Computed values

1. Hg₄S₃Te in Pmn2₁: DFT-LDA (remark: doubtful: it includes the strain energy of another functional's geometry) heat of formation -0.2 eV/atom
2. TiCu2Ag in P4mm: DFT (PBEsol) (remark: without LO-TO splitting) top zone-centre optical mode 251 cm-1
3. HgCd₂MgTe₄ in Pm: PET-OMat-S (machine-learned potential) (remark: without LO-TO splitting) top zone-centre optical mode 236 cm-1
4. MnFeNb₂ in Fm3̄m: DFT-LDA net spin moment 0.2 μB per atom